DFT results

Compound & Symmetry & Method & Shortest distance from Si to another atom [Å] \\
\hline
silicon(IV) oxide (SiO$_{2}$) & C2 & DFT-PBEsol & 1.611 \\